Simulation summary

compound  space group  system  method  remark  result
Cr₂Tl  I4/mmm, No. 139  -  r²SCAN  -  density of electronic states g(E) within roughly 0.2 eV on either side of the Fermi level 0.794 states/eV per atom; average electron speed at the Fermi level 3.487 10⁵ m/s; G_VRH 77.84 GPa; polycrystalline Young's modulus (Hill) 201.7 GPa; second-order elastic constant C11 295.7 GPa; second-order elastic constant C12 101.5 GPa
MgScRhSn  F-43m  -  HSE06  -  lowest Γ-point phonon frequency excluding acoustic modes (imaginary reported as negative) 37.56 1/cm
Co₄Nb₃V  I4/mmm, No. 139  -  HSE06  -  density of electronic states g(E) within roughly 0.4 eV on either side of the Fermi level 0.833 states/eV per atom; largest normal-mode wavenumber at the simulation cell's Brillouin-zone center 296.4 1/cm; mixing energy relative to CoV and CoNb in the P4/mmm structure 28.55 meV atom⁻¹
Cs2KInBr4  P2/m  -  r²SCAN  -  heat of formation -1.77 eV per atom
MoTiSiGe₃  C2, No. 5  -0.75% biaxial strain in the (010) plane  PET-MAD-S 1.6 (machine-learned potential)  -  elastic strain energy 2.131 meV atom⁻¹; half-trace of the in-plane stress tensor (compression negative) -3.002 GPa
ScBr₂I  C2/m, No. 12  -  rVV10  -  effective mass of electrons 1.14 mₑ
BaGa₂B₂O₇  R32, No. 155  -  r²SCAN  doubtful  direction-averaged hole mass m_h (harmonic mean) 8.683 mₑ
Ag₄SiGeSe₂S₄  Cm, No. 8  -  SevenNet-l3i5 (machine-learned potential)  -  G_VRH 11.98 GPa; polycrystalline Young's modulus (Hill) 33.17 GPa; largest normal-mode wavenumber at the simulation cell's Brillouin-zone center 514.9 1/cm; mixing energy relative to Ag₄SiGeSe₆ and Ag₄SiGeS₆ in the Cm structure -8.423 meV atom⁻¹; Poisson's ratio (Voigt–Reuss–Hill average) 0.384; isotropic aggregate V_P 3.666 km s⁻¹
TiO  P6̄m2, No. 187  -  LAK  -  density of electronic states g(E) within roughly 0.4 eV on either side of the Fermi level 0.068 states/eV per atom
BaSrZr₂O₆  R3, No. 146  -  PBEsol  doubtful  direction-averaged hole mass m_h (harmonic mean) 3.016 mₑ
Ti2Pt2InSb  I-42d  -  PBEsol  -  heat of formation -0.77 eV per atom
MgZnO₂  Cmmm, No. 65  +1% biaxial strain in the (001) plane  PBEsol  -  cell volume per atom 12.5 Å^3/atom
In₂Ga₃NAs₄  R3m, No. 160  +3% biaxial strain in the (0001) plane, other dimensions held  r²SCAN  -  calculated band-gap energy 0.00 eV
Gd₃ZrO  P4̄m2, No. 115  -3% uniaxial strain along [001]  PBEsol  -  unit-cell edge length a 4.848 Å; lattice constant c 4.648 Å; density 8.799 g/cc; mean nearest-neighbour distance 2.570 Å; minimum first-shell distance around O 2.324 Å; d_max from O to its first coordination shell 2.424 Å
Sc₂NiSb  Amm2, No. 38  -  HSE06  -  heat of formation -0.78 eV per atom
K₂BaMnBr₆  P3̄m1, No. 164  -  HSE06  -  heat of formation -1.87 eV per atom
TlSiS3  P-31m  +1.5% biaxial strain in the (0001) plane  r2SCAN+D3(BJ)  -  unit-cell edge length a 6.416 Å; lattice constant c 6.498 Å; density 4.711 g/cc; mean nearest-neighbour distance 2.264 Å; minimum first-shell distance around Si 2.134 Å; d_max from Si to its first coordination shell 2.295 Å
YRu₂SiP  I4mm, No. 107  -  PBEsol  -  density of electronic states g(E) within roughly 0.2 eV on either side of the Fermi level 0.335 states/eV per atom; G_VRH 105.4 GPa; polycrystalline Young's modulus (Hill) 264.2 GPa; second-order elastic constant C11 326.5 GPa; second-order elastic constant C12 133.2 GPa; second-order elastic constant C13 103.7 GPa
Ru₂Cu₃  I4/mmm, No. 139  -  PBEsol  without LO-TO splitting  highest optical phonon frequency at Γ 249 1/cm
Cd3HgSTe3  P3m1  -  r2SCAN+SOC  -  cell volume per atom 32.6 Å^3/atom
cubic Ca₂Sn  Fm3̄m, No. 225  -  optB86b-vdW  without LO-TO splitting  highest optical phonon frequency at Γ 175 1/cm
Ba₂Bi₂O₂Te₂S  C2/m, No. 12  -  HSE12s  doubtful  effective mass of electrons 0.27 mₑ
CoRh₂Ni  I4̄m2, No. 119  -  r²SCAN  -  cell volume per atom 12.6 Å^3/atom
Y₃Ru₂Ni  P4/mmm, No. 123  -  PBEsol  -  cell volume per atom 18.8 Å^3/atom